HgH4TeO6 in Pna21, No. 33 / r²SCAN+rVV10 / nearest neighbours (H–O): 0.99 Å / nearest neighbours (Te–O): 1.91 Å / nearest neighbours (Hg–O): 2.03 Å
Pd5InSb in P4/mmm / r2SCAN meta-GGA / nearest neighbours (Pd–Sb): 2.64 Å / nearest neighbours (Pd–In): 2.83 Å / nearest neighbours (Pd–Pd): 2.83 Å
FrTiCl3 in C2/m / r²SCAN+U+rVV10 / nearest neighbours (Ti–Cl): 2.54 Å / nearest neighbours (Fr–Cl): 3.65 Å
CaY5S6 in C2/m, No. 12 / r2SCAN meta-GGA / nearest neighbours (Y–S): 2.76 Å / nearest neighbours (Ca–S): 2.77 Å
CrFe14Co in Cmmm, No. 65 / r2SCAN meta-GGA / nearest neighbours (Fe–Fe): 2.45 Å / nearest neighbours (Fe–Co): 2.46 Å / nearest neighbours (Cr–Fe): 2.48 Å
FrSb2S4 in P-1, No. 2 / r²SCAN+rVV10 / nearest neighbours (S–S): 2.09 Å / nearest neighbours (Sb–S): 2.43 Å / nearest neighbours (Fr–S): 3.51 Å
KDyS2 in R-3m, No. 166 / r²SCAN+rVV10 / nearest neighbours (Dy–S): 2.75 Å / nearest neighbours (K–S): 3.16 Å
Ti2Mo2C3 in C2/m, No. 12 / r2SCAN meta-GGA / nearest neighbours (Ti–C): 2.08 Å / nearest neighbours (Mo–C): 2.09 Å
La5RhTe4 in I4/mmm / r²SCAN+rVV10 / nearest neighbours (La–Rh): 2.66 Å / nearest neighbours (La–Te): 3.22 Å
BaYbAsCl in R3m, No. 160 / r²SCAN+rVV10 / nearest neighbours (Yb–As): 2.88 Å / nearest neighbours (Yb–Cl): 3.08 Å / nearest neighbours (Ba–As): 3.18 Å
LaYPSe in R3m, No. 160 / r²SCAN+rVV10 / nearest neighbours (Y–P): 2.81 Å / nearest neighbours (La–P): 2.93 Å / nearest neighbours (Y–Se): 2.95 Å
MnRhIr2 in P4/mmm, No. 123 / r2SCAN meta-GGA / nearest neighbours (Mn–Ir): 2.69 Å / nearest neighbours (Rh–Ir): 2.69 Å
Sr(VO)2(AsO4)2 in P212121, No. 19 / r²SCAN+U / nearest neighbours (V–O): 1.66 Å / nearest neighbours (As–O): 1.68 Å / nearest neighbours (Sr–O): 2.50 Å
Na3Tl3HgCl8 in R-3m, No. 166 / r²SCAN+rVV10 / nearest neighbours (Hg–Cl): 2.70 Å / nearest neighbours (Na–Cl): 2.79 Å / nearest neighbours (Tl–Cl): 3.17 Å
K3Ac2CdO6 in C2/m, No. 12 / r2SCAN meta-GGA / nearest neighbours (Cd–O): 2.31 Å / nearest neighbours (Ac–O): 2.42 Å / nearest neighbours (K–O): 2.75 Å
Cr4Rh3Pt in Pmma, No. 51 / r2SCAN meta-GGA / nearest neighbours (Cr–Rh): 2.65 Å / nearest neighbours (Cr–Pt): 2.67 Å
Rb2ZrCl2F4 in C2/m, No. 12 / r2SCAN meta-GGA / nearest neighbours (Zr–F): 2.00 Å / nearest neighbours (Zr–Cl): 2.53 Å / nearest neighbours (Rb–F): 2.87 Å
MgGeF6 (magnesium hexafluorogermanate) in Fm-3m, No. 225 / r2SCAN meta-GGA / nearest neighbours (Ge–F): 1.79 Å / nearest neighbours (Mg–F): 1.97 Å
Ti3Fe4Al in P4/mmm / r2SCAN meta-GGA / nearest neighbours (Ti–Fe): 2.48 Å / nearest neighbours (Fe–Al): 2.52 Å
Ti8CN7 in Fm-3m / r2SCAN meta-GGA / nearest neighbours (Ti–C): 2.10 Å / nearest neighbours (Ti–N): 2.12 Å
PtInAl in Pnma, No. 62 / r2SCAN meta-GGA / nearest neighbours (Pt–Al): 2.53 Å / nearest neighbours (Pt–In): 2.83 Å
TiCoPtIn in F-43m / r2SCAN meta-GGA / nearest neighbours (Co–In): 2.72 Å / nearest neighbours (Ti–Co): 2.72 Å / nearest neighbours (Ti–Pt): 2.72 Å
LaCo4Si4 in I4/m, No. 87 / r2SCAN meta-GGA / nearest neighbours (Co–Si): 2.26 Å / nearest neighbours (La–Si): 3.12 Å
Rb3ScU2Se6 in C2/m, No. 12 / r²SCAN+rVV10 / nearest neighbours (Sc–Se): 2.78 Å / nearest neighbours (U–Se): 2.95 Å / nearest neighbours (Rb–Se): 3.37 Å
Ca2AgZn4Si3 in P-4m2, No. 115 / r2SCAN meta-GGA / nearest neighbours (Zn–Si): 2.39 Å / nearest neighbours (Ag–Zn): 2.56 Å / nearest neighbours (Ca–Si): 3.13 Å
Rb2SrMgBr6 in P21/c, No. 14 / r²SCAN+rVV10 / nearest neighbours (Mg–Br): 2.67 Å / nearest neighbours (Sr–Br): 2.99 Å / nearest neighbours (Rb–Br): 3.41 Å
CaYTeSe in R3m, No. 160 / r²SCAN+rVV10 / nearest neighbours (Y–Se): 2.91 Å / nearest neighbours (Ca–Se): 2.93 Å / nearest neighbours (Y–Te): 3.07 Å
AgPbCdO4 in Imma, No. 74 / r2SCAN meta-GGA / nearest neighbours (Ag–O): 2.17 Å / nearest neighbours (Pb–O): 2.19 Å / nearest neighbours (Cd–O): 2.20 Å
FrLiCdO2 in C2/m, No. 12 / r2SCAN meta-GGA / nearest neighbours (Li–O): 1.98 Å / nearest neighbours (Cd–O): 2.18 Å / nearest neighbours (Fr–O): 3.04 Å
Y6AgSe5 in C2/m, No. 12 / r2SCAN meta-GGA / nearest neighbours (Ag–Y): 2.87 Å / nearest neighbours (Y–Se): 2.89 Å
Na4Pu3SbS8 in R-3m, No. 166 / r2SCAN meta-GGA / nearest neighbours (Sb–S): 2.78 Å / nearest neighbours (Pu–S): 2.80 Å / nearest neighbours (Na–S): 2.94 Å
C16H11NOS in Cc, No. 9 / r²SCAN+rVV10 / nearest neighbours (C–H): 1.08 Å / nearest neighbours (C–O): 1.22 Å / nearest neighbours (C–N): 1.31 Å / nearest neighbours (C–C): 1.37 Å / nearest neighbours (C–S): 1.77 Å